DFT results

Formula, Symmetry, Theory, Result
monoclinic AlGa3In, C2/m, r2SCAN, Ga–Al nearest-neighbor distance 2.57 angstrom; Ga–Ga nearest-neighbor distance 2.58 angstrom; In–In nearest-neighbor distance 3.07 angstrom
Ca2Al(OH)6Br·2H2O, P-1, r²SCAN+rVV10, O–H nearest-neighbor distance 0.96 angstrom; Al–O nearest-neighbor distance 1.90 angstrom; Ca–O nearest-neighbor distance 2.34 angstrom; H–Br nearest-neighbor distance 2.41 angstrom